When MnNiZn6 (P4/mmm) is calculated with PBEsol+DMFT, the largest lasting moment of a d shell in the paramagnet is 2.715 μB and the largest instantaneous moment of a d shell is 3.003 μB. When a hafnium substitutional on lanthanum (next to 2 As, 1 P and 3 Se) in La8As3PSe4 (R-3m) (1 in 16) is calculated with r²SCAN, the density of states within about 0.4 eV of the Fermi level is 0.430 states/eV per atom. We ran HISS on a (110)-oriented surface of CoIrSc2 (Fm-3m) (8.9 Å film) (remark: doubtful: it includes the strain energy of another functional's geometry) and found that its surface energy is 1.94 J/m2. We ran r²SCAN+rVV10 on Zn5Mn2 (C2/c) (remark: not the ground state) and found that its magnetic moment is 1.08 μB/atom. We ran GGA-PBEsol on a neutral Ni-on-Ir antisite (next to 9 Ir and 3 Ni) in Ir3Ni (P-6m2) (36-atom cell) and found that its density of states within about 0.4 eV of the Fermi level is 1.385 states/eV per atom. We ran r²SCAN on a (11-20)-oriented surface of AlPt2Y (R-3m) (6.5 Å film) and found that its mean distance to the nearest neighbour is 2.604 Å, its distance between the film's outermost nuclei is 4.173 Å and its shortest distance between two atoms is 2.511 Å. When AgSbS (Pnma) is calculated with r²SCAN+D3(BJ)-ATM, the formation energy is -0.15 eV/atom. We ran r²SCAN on Al4Co2RhIr (P4/mmm) (remark: doubtful) and found that its volume is 12.5 Å³/atom. We ran HSE on a (110)-oriented surface of SnNbTa (I4mm) (12.4 Å film) and found that its density of states within about 0.2 eV of the Fermi level is 0.563 states/eV per atom. We ran GGA-PBEsol on a neutral missing indium atom in InAg5Ca (I-4m2) (28-atom cell, from the pure elements) and found that its formation energy is 1.63 eV. We ran DFT-LDA on a (010)-oriented surface of Cu2Ti (Cmcm) (6.8 Å film) and found that its work function is 4.63 eV. When a tungsten substitutional on hafnium in Au4MnHf (P4/mmm) (1 in 4) is calculated with BEEF-vdW, the density of states within about 0.4 eV of the Fermi level is 0.443 states/eV per atom, the spin polarisation near the Fermi level is 7.75 %, the net spin moment of the cell is 17.35 μB and the largest spin moment on one atom is 4.019 μB.